DFT results

NaAsSe<sub>2</sub> (space group C2/c) by r²SCAN, of the electrons alone, at long wavelengths → refractive index 2.818, n<sub>max</sub> − n<sub>min</sub> 1.247
ordered NaGa<sub>0.5</sub>Al<sub>0.5</sub>SiO<sub>4</sub> (space group P-4) by r²SCAN, of the electrons alone, at long wavelengths → refractive index 1.547, n<sub>max</sub> − n<sub>min</sub> 0.009
AlVO4 (space group Fd-3m) by r²SCAN, of the electrons alone, at long wavelengths → refractive index 2.006, n<sub>max</sub> − n<sub>min</sub> 0.000
Al<sub>2</sub>VO<sub>4</sub>(PO<sub>4</sub>) (space group P-4) by r²SCAN, of the electrons alone, at long wavelengths → refractive index 1.525, n<sub>max</sub> − n<sub>min</sub> 0.003